## the gas-phase protolysis Pt(CH3)2(CO)2 + HCOOH → Pt(HCOO)(CH3)(CO)2 + CH4
ωB97X-D3(BJ) results
length of the reacting Pt–C bond in the first reactant: 2.09 Å
Mayer's bond order for the reacting platinum-carbon bond in the first-listed reactant: 0.88
q_Hirshfeld(Pt) in the first reactant: 0.27 e
R_H–O (reacting bond in reactant 2): 0.97 Å
Mayer bond order of the second reactant's reacting hydrogen–oxygen bond: 0.95

## transition state of the gas-phase ligand exchange Pt(CH3)2(cod) + BCl3 → Pt(CH3)(cod)Cl + BCl2CH3, singlet path; cod: 1,5-cyclooctadiene
ωB97X-D3(BJ) results
bond-breaking Pt···C distance: 2.46 Å
breaking-bond Pt-C MBO: 0.25
bond-breaking B···Cl distance: 1.89 Å
breaking-bond B-Cl MBO: 0.99
bond-forming Pt···Cl distance: 3.66 Å
Mayer's bond order for the nascent platinum-chlorine bond: 0.10

## the gas-phase protolysis PtH(CH3)(cod) + H2 → PtH2(cod) + CH4, cod: 1,5-cyclooctadiene
ωB97X-D3(BJ) results
length of the reacting Pt–C bond in the first reactant: 2.06 Å
Mayer's bond order for the reacting platinum-carbon bond in the first-listed reactant: 0.91
q_Hirshfeld(Pt) in the first reactant: 0.27 e
length of the reacting H–H bond in the second reactant: 0.76 Å
order of the reacting hydrogen-hydrogen bond in the second reactant from Mayer analysis: 1.00

## product complex of the gas-phase protolysis Pt(MeCp)(CH3)3 + CH3CH2OH → Pt(CH3CH2O)(CH3)3 + MeCpH, singlet; MeCpH: 1-methylcyclopentadiene
ωB97X-D3(BJ) results
r(Pt–C) of the scissile bond: 2.45 Å
Mayer bond order (MBO) of the Pt–C bond cleaved during the reaction: 0.50
r(H–O) of the scissile bond: 4.55 Å
Mayer bond order (MBO) of the H–O bond cleaved during the reaction: 0.00
Pt–O distance (bond formed in the reaction): 2.01 Å
Mayer bond order for the platinum–oxygen bond established in the course of the reaction: 0.63

## gas-phase protolysis Pt(MeCp)(CH3)3 + CH3CH2OH → Pt(CH3CH2O)(MeCp)(CH3)2 + CH4
ωB97X-D3(BJ) results
length of the reacting Pt–C bond in the first reactant: 2.05 Å
Mayer's bond order for the reacting platinum-carbon bond in the first-listed reactant: 0.95
q_Hirshfeld(Pt) in the first reactant: 0.49 e
R_H–O (reacting bond in reactant 2): 0.96 Å
Mayer bond order of the second reactant's reacting hydrogen–oxygen bond: 0.98

## ligand-exchange pathway from Pt(CH₃)₂(CO)₂ + GeH₄ to PtH(CH₃)(CO)₂ + GeH₃CH₃ in the gas phase
ωB97X-D3(BJ) results
length of the reacting Pt–C bond in the first reactant: 2.09 Å
Mayer's bond order for the reacting platinum-carbon bond in the first-listed reactant: 0.88
q_Hirshfeld(Pt) in the first reactant: 0.27 e
R_Ge–H (reacting bond in reactant 2): 1.53 Å
Mayer bond order of the second reactant's reacting germanium–hydrogen bond: 0.96
q(Ge) (Hirshfeld, second reactant): 0.24 e

## gas-phase proton-transfer reaction Pt(CH₃O)(CH₃)(CO)₂ + CH₃OH → Pt(CH₃O)₂(CO)₂ + CH₄
ωB97X-D3(BJ) results
length of the reacting Pt–C bond in the first reactant: 2.06 Å
Mayer's bond order for the reacting platinum-carbon bond in the first-listed reactant: 0.91
q_Hirshfeld(Pt) in the first reactant: 0.33 e
R_H–O (reacting bond in reactant 2): 0.96 Å
Mayer bond order of the second reactant's reacting hydrogen–oxygen bond: 0.98

## the transition state of the gas-phase protolysis Pt(CH3)3Cp + CH3SH → Pt(CH3S)(CH3)2Cp + CH4, singlet path
ωB97X-D3(BJ) results
bond-breaking Pt···C distance: 2.25 Å
breaking-bond Pt-C MBO: 0.55
bond-breaking H···S distance: 1.64 Å
breaking-bond H-S MBO: 0.47
bond-forming Pt···S distance: 2.47 Å
Mayer's bond order for the nascent platinum-sulfur bond: 0.53